Crystal & Space group & Functional & Result \\
\hline
Ga1 Hf1 Ta1 & Fmmm & r2SCAN meta-GGA & d_NN(Ga–Ga) 2.58 angstrom; closest Ta–Ga contact distance 2.75 angstrom; closest Hf–Ga contact distance 2.78 angstrom \\
Se1 Sn1 Ti1 & P4/nmm & r2SCAN meta-GGA & closest Ti–Se contact distance 2.69 angstrom; d_NN(Sn–Sn) 2.76 angstrom \\
Eu2 I2 Te1 & R-3m & r2SCAN+rVV10 & closest Eu–I contact distance 3.23 angstrom; closest Eu–Te contact distance 3.27 angstrom \\
Ir1 Se4 W1 & Cm & r2SCAN+rVV10 & closest W–Se contact distance 2.41 angstrom; closest Ir–Se contact distance 2.48 angstrom \\
cubic Ni₃B₇O₁₃Cl & - & r2SCAN+U & closest B–O contact distance 1.43 angstrom; closest Ni–O contact distance 2.01 angstrom; closest Ni–Cl contact distance 3.00 angstrom \\
Cr1 Si1 Ti1 & Pnma & r2SCAN meta-GGA & closest Cr–Si contact distance 2.41 angstrom; closest Ti–Si contact distance 2.56 angstrom \\
Al2 Ni1 Sc3 & P4/mmm & r2SCAN meta-GGA & closest Sc–Ni contact distance 2.74 angstrom; closest Sc–Al contact distance 2.92 angstrom \\
Hf3 In4 Mg1 & Pmna & r2SCAN meta-GGA & closest Hf–In contact distance 3.02 angstrom; closest Mg–In contact distance 3.07 angstrom \\
Lu1 Pd3 & Pm-3m & r2SCAN meta-GGA & closest Lu–Pd contact distance 2.86 angstrom \\
Sc3FeCo2 & P4/mmm & r2SCAN meta-GGA & closest Sc–Co contact distance 2.70 angstrom; closest Sc–Fe contact distance 2.85 angstrom \\
Ag3 Au1 Ca4 & P4/mmm & r2SCAN meta-GGA & closest Ca–Au contact distance 3.13 angstrom; closest Ca–Ag contact distance 3.17 angstrom \\
C₁₆H₁₈ & C2/c & r2SCAN+rVV10 & closest C–H contact distance 1.09 angstrom; d_NN(C–C) 1.39 angstrom \\
N1 Nb1 Ni1 O1 & P4/nmm & r2SCAN meta-GGA & closest Nb–O contact distance 2.11 angstrom; closest Ni–N contact distance 2.16 angstrom \\
Al1 Cd2 Li1 Te4 & I-4 & r2SCAN+rVV10 & closest Al–Te contact distance 2.62 angstrom; closest Li–Te contact distance 2.70 angstrom; closest Cd–Te contact distance 2.82 angstrom \\
Tl3Ac2UTe6 & C2/m & r2SCAN+rVV10 & closest U–Te contact distance 3.19 angstrom; closest Ac–Te contact distance 3.32 angstrom; closest Tl–Te contact distance 3.45 angstrom \\
F5 Pd1 Rb3 & P4/mbm & r2SCAN meta-GGA & closest Pd–F contact distance 1.96 angstrom; closest Rb–F contact distance 2.74 angstrom \\
CsGd3CCl6 & C2/m & r2SCAN+rVV10 & d_NN(C–C) 1.43 angstrom; closest Gd–C contact distance 2.21 angstrom; closest Gd–Cl contact distance 2.73 angstrom; closest Cs–Cl contact distance 3.46 angstrom \\
C₁₈H₁₂Dy₂O₁₄ & P-1 & r2SCAN+rVV10 & closest H–O contact distance 0.98 angstrom; closest H–C contact distance 1.08 angstrom; closest C–O contact distance 1.25 angstrom; d_NN(C–C) 1.38 angstrom; closest Dy–O contact distance 2.23 angstrom \\
CeRhIn5 & P4/mmm & r2SCAN meta-GGA & closest Rh–In contact distance 2.76 angstrom; d_NN(In–In) 2.94 angstrom; closest Ce–In contact distance 3.28 angstrom \\
BaHfSb2 & R-3m & r2SCAN+rVV10 & closest Hf–Sb contact distance 2.95 angstrom; closest Ba–Sb contact distance 3.43 angstrom \\
Cu3NiSe4 & P-43m & r2SCAN meta-GGA & closest Ni–Se contact distance 2.29 angstrom; closest Cu–Se contact distance 2.37 angstrom \\
Pd1 Pt1 Rh2 & P4mm & r2SCAN meta-GGA & d_NN(Rh–Rh) 2.63 angstrom; d_NN(Pd–Pd) 2.73 angstrom; d_NN(Pt–Pt) 2.73 angstrom \\
RbHg2I & Cmcm & r2SCAN+rVV10 & d_NN(Hg–Hg) 3.28 angstrom; closest Rb–I contact distance 3.57 angstrom \\
Y3Ni2Al6 & Im-3m & r2SCAN meta-GGA & closest Ni–Al contact distance 2.54 angstrom; closest Y–Al contact distance 3.09 angstrom \\